DFT results

According to DFT-PBEsol, CsRb3Rh2Sb4 [Amm2] has a cell volume per atom of 34.3 Å^3/atom.
At the DFT-r2SCAN level, V8Ta [I4/mmm] (biaxial ε_∥ = -0.75%, (001) plane) shows a cell parameter a of 9.025 Å, a cell length c of 3.046 Å, a volumetric mass density of 7.878 g cm⁻³, a mean nearest-neighbour distance of 2.531 Å, a minimum distance from Ta to its nearest neighbors of 2.698 Å and a distance from Ta to its farthest first-shell neighbor of 3.054 Å.
At the DFT-HSE06 level, Ta2VSnSe8 [P3m1] shows a theoretical bandgap of 0.00 eV.
According to DFT-PBEsol, In2Ga2AlSb5 [C2221] (biaxial ε_∥ = -0.5%, (001) plane) has a cell volume per atom of 30.9 Å^3/atom.
According to SevenNet-l3i5 (machine-learned potential), Mg3GaSn4 [Pmmm] has a cell volume per atom of 24.3 Å^3/atom.
According to DFT-HSE06, Y3Sc3Al2N8 [R3m] (-0.75% uniaxial strain along [1-100]) has a theoretical bandgap of 1.05 eV.
According to DFT-r2SCAN, ZrVCu2Si4 [P4mm] has a second-order elastic constant C33 of 225.6 GPa, a second-order elastic constant C44 of 122.6 GPa, a polycrystalline Poisson's ratio ν (Hill average) of 0.217, an aggregate compressional wave velocity V_P of 7.163 km s⁻¹, a transverse acoustic velocity v_T in polycrystalline form of 4.305 km s⁻¹ and a θ_D from the mean sound velocity of 588.4 K.
At the DFT-PBEsol level, In2Al2BP5 [Cm] (biaxial ε_∥ = +2.4%, (010) plane) shows a theoretical bandgap of 0.62 eV.